{"formula": "dissociation of adsorbed CH4 into adsorbed CH3 and H on Ru(10-11)", "xc": "RPBE//rev-vdW-DF2", "remark": "not checked against measurements", "reaction energy E_rxn, non-interacting separate adsorbates [eV]": -0.28}
{"formula": "the reaction CH3C(CH2)CH2* → CH3C(CH)CH2* + H* on Al/Ni-terminated NiAl(110)", "xc": "RPBE//rev-vdW-DF2", "remark": "not checked against measurements", "reaction energy E_rxn, non-interacting separate adsorbates [eV]": 0.44}
{"formula": "bilayer-stepped 4H-SiC(0001), otherwise H-saturated", "case": "reaction Br* + H* → HBr(g) (recombinative desorption) at an atom of a step's edge and the lower terrace's nearest (C-Br and Si-H), 2.62 nm² cell", "xc": "rev-vdW-DF2//r²SCAN+rVV10", "remark": "not checked against measurements; a state with two lone dangling bonds may have a lower, spin-polarized form", "E_rxn to fully separated products [eV]": 2.63}
{"formula": "TiN(111), with a full layer of O in the places of the next N, and H on one O in three", "case": "reaction Mo(CO)6 → Mo(CO)5* + CO, 0.93 nm² cell", "xc": "RPBE//r²SCAN+rVV10", "remark": "not checked against measurements", "ΔE_r for forming the adsorbed products from the non-interacting reactants [eV]": 1.57, "reaction energy from the separated reactants to the separated products [eV]": 1.53, "by-product desorption energy [eV]": -0.04}
{"formula": "O2* → 2 O* on acac-precovered Ir(111) (3.1 acac/nm²)", "case": "1.61 nm² cell, acac: acetylacetonate", "xc": "r²SCAN+rVV10//rev-vdW-DF2", "remark": "not checked against measurements; the layer rearranges into a lower form than its reference; an adsorbed state may be short-lived; the layer has a lower arrangement that the search missed; the search may have missed a lower arrangement of the layer", "reaction energy E_rxn, non-interacting separate adsorbates [eV]": -2.44}
{"formula": "surface decomposition of HN(CH3)2* to N(CH3)2* + H* on the Si termination of Mo5Si3(110)", "xc": "optB88-vdW//rev-vdW-DF2", "remark": "not checked against measurements", "reaction energy E_rxn, non-interacting separate adsorbates [eV]": -0.77}
{"formula": "dissociation of adsorbed BNB into adsorbed BN and B on Mo(321)", "xc": "r²SCAN+rVV10//rev-vdW-DF2", "remark": "not checked against measurements", "reaction energy E_rxn, non-interacting separate adsorbates [eV]": -0.70}
{"formula": "the reaction NH* → H* + N* on Si-terminated ZrSi2(021) (axes c < a < b)", "xc": "r²SCAN+rVV10//rev-vdW-DF2", "remark": "not checked against measurements", "reaction energy E_rxn, non-interacting separate adsorbates [eV]": 0.04}
{"formula": "reaction Co(tmeda)* → Co(CH3N(CH3)CH2CHN(CH3)CH3)* + H* on Al/Co-terminated CoAl(110)", "case": "tmeda: tetramethylethylenediamine", "xc": "rev-vdW-DF2", "remark": "this method puts whole depositions too far uphill", "reaction energy E_rxn, non-interacting separate adsorbates [eV]": 0.14}
{"formula": "CHCHCCHCHO* + O* → CHCHCCHCO* + OH* on Cu(111)", "xc": "r²SCAN+rVV10//rev-vdW-DF2", "remark": "not checked against measurements", "reaction energy E_rxn, non-interacting separate adsorbates [eV]": -0.12}
{"formula": "elementary step cyclo[CCH(O)CHCHCHCH]* → cyclo[CCCH(O)CHCHCH]* + H* on the Rh(211) surface", "xc": "optB88-vdW//rev-vdW-DF2", "remark": "not checked against measurements", "reaction energy E_rxn, non-interacting separate adsorbates [eV]": -0.03}
{"formula": "reaction Al(C2H5)2(acac)* → Al(C2H5)2* + acac* on Al-terminated θ-CuAl2(001)", "case": "acac: acetylacetonate", "xc": "rev-vdW-DF2", "remark": "this method puts whole depositions too far uphill; the surface itself rearranges", "reaction energy E_rxn, non-interacting separate adsorbates [eV]": 0.49}
{"formula": "a-Si3N4 with 4.3 NH2/nm² and 4.3 NH/nm²", "case": "etch step (*N)3Si(NH2) + HF(g) → (*N)2SiF(NH2) + *NH (HF breaking the Si-N back bond), at the Si that starts bonded to N at 1.72, N at 1.75, N at 1.77 and N at 1.77 Å, whose 1.77 Å bond breaks, 1.16 nm² cell", "xc": "r²SCAN+rVV10", "remark": "not checked against measurements; its edge-sharing tetrahedra may be unusually reactive; one patch of a glass that a learned potential made; one site of one small amorphous model; the surface is metastable, as it has a lower form", "reaction energy from separated reactants to product [eV]": -1.22}
{"formula": "decomposition of chemisorbed or physisorbed CH3CCHC(CH2)O to surface-bound CH3CCHCCH2 and O on Ni/Si-terminated NiSi(111)", "xc": "r²SCAN+rVV10//rev-vdW-DF2", "remark": "not checked against measurements", "reaction energy E_rxn, non-interacting separate adsorbates [eV]": -1.45}
{"formula": "ZrSiO4 glass", "case": "reaction Zr-O + H2O → Zr-OH + H-O of one molecule with one Zr-O bond, at one 1.99 Å bond picked as typical, with the attacked Zr bonded to 8 O, and the leaving O to 1 Si and 1 Zr at an angle of 160° to the bond", "xc": "PBE0-D3(BJ) on r²SCAN+rVV10 geometries", "remark": "the same calculation in r2SCAN+rVV10 missed its lab check on reaction energies; a learned potential made the glass; other bonds change too; the search is unsure in glasses with a metal; the attacked bond doesn't fully break", "ΔE_rxn (vs. free molecule + empty glass, negative = favourable) [eV]": 0.95}
{"formula": "the reaction Co(CH2CHCH2)(CO)3* + H* → Co(CO)3* + CH3CHCH2* on Co/Si-terminated CoSi(100)", "xc": "RPBE//rev-vdW-DF2", "remark": "this method puts whole depositions too far uphill", "reaction energy E_rxn, non-interacting separate adsorbates [eV]": -2.16}
{"formula": "the reaction Al(C2H5)Cl* → AlCl* + C2H5* on Al-terminated Al3Ti(110)", "xc": "optB88-vdW//rev-vdW-DF2", "remark": "this method puts whole depositions too far uphill", "reaction energy E_rxn, non-interacting separate adsorbates [eV]": 0.45}
{"formula": "the reaction Al(N(CH3)2)I* → AlI* + N(CH3)2* on Al/Sc-terminated Al3Sc(111)", "xc": "rev-vdW-DF2", "remark": "this method puts whole depositions too far uphill", "reaction energy E_rxn, non-interacting separate adsorbates [eV]": 0.38}
{"formula": "fragmentation of adsorbed CHCCH into CHC and CH adspecies on Si-terminated CoSi2(111)", "xc": "rev-vdW-DF2", "remark": "not checked against measurements", "reaction energy E_rxn, non-interacting separate adsorbates [eV]": 0.91}
{"formula": "a-HfO2 with a surface OH coverage of 6.7 per nm²", "case": "reaction [C2H3O2]* + HfCp2Cl2 → Cl* + [C2H3O2]Hf(C5H5)2Cl* (HfCp2Cl2 = dichlorobis(cyclopentadienyl)hafnium) at a full inhibitor layer of acetic acid (bound by AcOH + OH* → C2H3O2* + H2O; 6.7 per nm²), less one molecule per cell,, 1.19 nm² cell", "xc": "rev-vdW-DF2//r²SCAN+rVV10", "remark": "not checked against measurements; one patch of a glass that a learned potential made", "ΔE_r for forming the adsorbed products from the non-interacting reactants [eV]": 0.43}
{"formula": "hydroxylated m-ZrO2(-111) with 4.5 bridging OH/nm²", "case": "reaction [C6H5N]H* + HfCl4 → [C6H5N]HfCl3* + HCl at a full inhibitor layer of aniline (bound by aniline + OH* → C6H6N* + H2O; 2.3 per nm²), 1.33 nm² cell", "xc": "r²SCAN+rVV10", "remark": "not checked against measurements", "reaction energy from the separated reactants to the separated products [eV]": -0.88}
{"formula": "amorphous SiO2 network averaging 1/6 OH group per Si atom (model stoichiometry Si36O75H6)", "case": "reaction Si-O + H2O → Si-OH + H-O of one molecule with one Si-O bond, lowest found in a search over such bonds", "xc": "r²SCAN+rVV10", "remark": "this method missed its lab check on reaction energies; the glass is a bond-switching model", "ΔE_rxn (vs. free molecule + empty glass, negative = favourable) [eV]": -0.86}
{"formula": "Si(111) with one H bonded to every outermost Si atom", "case": "etch step (*Si)2SiF2 + F(g) → (*Si)SiF3 + *Si• (F• breaking the Si-Si back bond; once the site has reacted with 1 HF), 1.15 nm² cell", "xc": "HSE06-D3(BJ)//r²SCAN+rVV10 with a ωB97M-V cluster correction", "remark": "not checked against measurements; the path was followed in a higher electronic state", "reaction energy from the separated reactants to the product [eV]": -4.00}
{"formula": "C5H6(ad) → C5H5(ad) + H(ad) on Mo3Si(110) (Si-terminated)", "xc": "optB88-vdW//rev-vdW-DF2", "remark": "not checked against measurements", "reaction energy E_rxn, non-interacting separate adsorbates [eV]": 0.37}
{"formula": "H-terminated Ge(001)-(2×1) except at the reaction site", "case": "reaction Cl* + H* → HCl(g) (recombinative desorption) at the two atoms of one dimer (Ge-Cl and Si-H), 2.56 nm² cell", "xc": "HSE06-D3(BJ)//r²SCAN+rVV10 with a ωB97M-V cluster correction", "remark": "not checked against measurements", "E_rxn to fully separated products [eV]": 2.50, "surface reaction energy excluding product desorption [eV]": 2.31, "product desorption energy [eV]": 0.19}
{"formula": "Cu2O(100) with 5.6 bridging OH per nm² (a model of copper's native oxide)", "case": "reaction Zr(NMe2)4 → Zr(NMe2)3* + NMe2* (with further changes of bonds; Zr(NMe2)4 = tetrakis(dimethylamido)zirconium), 1.43 nm² cell", "xc": "HSE06-D3(BJ)//r²SCAN+rVV10", "remark": "not checked against measurements; other bonds change too", "ΔE_rxn (separated reactants → adsorbed products, surface annealed) [eV]": -1.87}
{"formula": "reaction Ta(N(CH3)2)* → Ta* + N(CH3)2* on N-terminated ε-TaN(10-11)", "xc": "optB88-vdW//rev-vdW-DF2", "remark": "this method puts whole depositions too far uphill", "reaction energy E_rxn, non-interacting separate adsorbates [eV]": 0.35}
{"formula": "the reaction Ni(Cp)* + H* → Ni* + CpH* on Ni-terminated δ-Ni2Si(100) (axes b < a < c)", "xc": "RPBE//rev-vdW-DF2", "remark": "this method puts whole depositions too far uphill", "reaction energy E_rxn, non-interacting separate adsorbates [eV]": -0.15}
{"formula": "the reaction SiCl* + H* → HCl* + Si* on Co(0001)", "xc": "r²SCAN+rVV10//rev-vdW-DF2", "remark": "not checked against measurements", "reaction energy E_rxn, non-interacting separate adsorbates [eV]": 1.91}
{"formula": "CH3OH* → CH3* + OH* on the Si-terminated (10-11) surface of hexagonal MoSi2", "xc": "rev-vdW-DF2", "remark": "not checked against measurements", "reaction energy E_rxn, non-interacting separate adsorbates [eV]": -1.72}
{"formula": "amorphous SiO2 with 4.1 OH per nm²", "case": "reaction O-H* + Hf(NEtMe)4 → O-Hf(NEtMe)3* + HNEtMe (Hf(NEtMe)4 = tetrakis(ethylmethylamido)hafnium) at a full inhibitor layer of acetic acid (bound by AcOH + OH* → C2H3O2* + H2O; 3.4 per nm²), 1.45 nm² cell", "xc": "rev-vdW-DF2//r²SCAN+rVV10", "remark": "not checked against measurements; one patch of a glass that a learned potential made; the slab has a lower form", "ΔE_r for forming the adsorbed products from the non-interacting reactants [eV]": -0.78, "reaction energy from the separated reactants to the separated products [eV]": -0.86}
{"formula": "Si(001)-(2×1):H (H-capped apart from the reacting sites, first atom dimer-bonded to one As)", "case": "reaction Cl* + H* → HCl(g) (recombinative desorption) at neighbouring atoms of two dimers in one row (Si-Cl and Si-H), no H on As, 2.36 nm² cell", "xc": "RPBE//r²SCAN+rVV10", "remark": "not checked against measurements", "E_rxn to fully separated products [eV]": 2.78}